DFT (r2SCAN) predicts that Y3Pd7Si4 in C2/m has a formation energy of -0.95 eV/atom. DFT (r2SCAN) gives In5Mg6Zn in P2/m, No. 10 a formation energy of -0.11 eV/atom. r²SCAN+rVV10 gives Cs8CmO6 in P-1, No. 2 a formation energy of -1.59 eV/atom. DFT (r2SCAN) gives Zr2Mn3 in Fdd2 a formation energy of -0.05 eV/atom. DFT (r2SCAN) predicts that CLuNa2O7P in P21/m, No. 11 has a formation energy of -2.53 eV/atom. r²SCAN+U predicts that Sr2CrO4 in P21/m has a formation energy of -2.71 eV/atom. DFT (r2SCAN) predicts that B4CrNb in Immm, No. 71 has a formation energy of -0.52 eV/atom. r²SCAN+rVV10 predicts that Ba3PtP in P21/c has a formation energy of -0.96 eV/atom.